According to r2SCAN, the 11 O atoms (those within 4 Å of the defect) at an O vacancy (charge +2; the missing O was bonded to 1 In and 2 Zn; nearest metals Zn at 2.2 Å, In at 2.4 Å, Zn at 3.0 Å, Ga at 3.1 Å and Ga at 3.2 Å) in low-density amorphous InGaZnO₄ (5.24 g/cm³) (remark: not checked against measurements; a learned potential made the glass; without the cell's charged background, about 0.2 eV higher per unit of positive charge) has an average O 1s XPS binding-energy shift (initial-state approximation, referenced to the same atoms without the defect) of 0.49 eV.